Computed values

According to DFT-PBE, CrNi3Tl2Se4 (space group P-4m2) (-0.5% uniaxial strain along [001]) has a V/N of 22 Å³/atom.